- BeCuAgGeTe₄ (space group I4̄, no. 82): MACE-MPA-0 (machine-learned potential) volume 28 Å³/atom